DFT results

With PBE0-D3(BJ)/SMD//B3LYP-D4 with 12 explicit outer waters, we obtain for the uptake of one C6H6O3 molecule by [Zr(OH)4(H2O)2](aq) to produce [Zr(C6H5O3)(OH)3(H2O)](aq) with loss of 2 H2O (ligand, in any protonation state: maltolate) (remark: not checked against measurements, and ωB97M-V/SMD's mean absolute error on binding constants is 2.5 log units) a log_10 K (25 °C) of 8.1.
With r²SCAN, we obtain for a Ga atom (bonded to 4 O; 3.28 Å from the defect) at interstitial H (charge -1; as H on metal; nearest metals Ga at 1.6 Å, Ga at 1.8 Å, Ga at 2.8 Å, Ga at 2.9 Å and Ga at 3.0 Å) in amorphous Ga2O3 (remark: such values missed their lab check; a learned potential made the glass; usually not the lowest form at this charge) a quadrupole interaction constant C_Q of the ⁷¹Ga nucleus of -14.4 MHz and an electric field gradient asymmetry parameter of 0.64.
With DD-PBE0 on HSE06 geometries, we obtain for the Lu_Hf–Al_Hf pair in monoclinic hafnium oxide (spin-1/2 center with charge -1 and roughly C1 symmetry) (remark: this charge is never the stable one) a spin population summed over all Al atoms of -0.01 electrons, a spin population summed over all Hf atoms of -0.02 electrons, a spin population summed over all Lu atoms of 0.01 electrons and a spin population summed over all O atoms of 1.02 electrons.
With HSE06 on r2SCAN geometries, we obtain for an O atom (bonded to 3 Zn; 3.36 Å from the defect) at an O vacancy (charge +2; the missing O was bonded to 1 Ga and 3 Zn; nearest metals Ga at 2.1 Å, Zn at 2.4 Å, Zn at 2.4 Å, Zn at 2.6 Å and Zn at 3.3 Å) in amorphous Ga-Zn mixed oxide with a molar Ga-to-Zn ratio of 1:2 (remark: such values missed their lab check; a learned potential made the glass; includes a lasting rearrangement of the glass) a ¹⁷O C_Q of -2.79 MHz.